Calculated properties

compound; symmetry; system; functional; remark; result
In5GaNAs5; P1; -; LDA; -; calculated energy of the lowest unoccupied state relative to the highest occupied state 0.000 eV
As2BGa; P3m1, #156; neutral B_As (site 2 of 6), 48-atom cell; r²SCAN; -; "average outward breathing displacement of the defect's nearest neighbours -0.330 angstrom; largest atomic shift in the host crystal 0.445 angstrom"
BaCaIrZn6; P3m1; -; PET-OMat-S (machine-learned potential); doubtful: the cell and its end members may not have kept one structure; ΔH_mix relative to Ca2IrZn6 (P-3m1) and Ba2IrZn6 (P-3m1) 36.24 meV/atom
LuPtSn; P31m, #157; neutral Sn_Pt (next to 3 Lu and 6 Sn), 27-atom cell; r2SCAN+D3(BJ)-ATM+SOC; -; electronic DOS in a window of about ±0.4 eV centered on the Fermi energy 0.293 states/eV per atom
BiIn2SbTe6; -; neutral V_Te (site 1 of 6) in a sheet, 20-atom cell, from the pure elements; r²SCAN; -; E_f 1.2 eV
CaSn2S5; Pmmn; -; r2SCAN+D3(BJ); -; "lattice parameter a 3.813 angstrom; b 17.39 angstrom; cell length c 6.461 angstrom"
AsRhV; -; (100) thin film, about 12 Å thick, with Sb for the outermost As; PBEsol; doubtful; magnetic moment per atom 0.0 μB/atom
MoNb3Ru2; Cmmm, #65; -; HSE06; doubtful: it includes the strain energy of another functional's geometry; formation enthalpy -0.4 eV per atom